compound & method & remark & bond dissociation energy at 0 K [eV] \\
\hline
the gas-phase dissociation ReO2Me → ReO2 + CH3 & ωB97M-V//ωB97X-D3(BJ) & not checked against measurements & 3.47 \\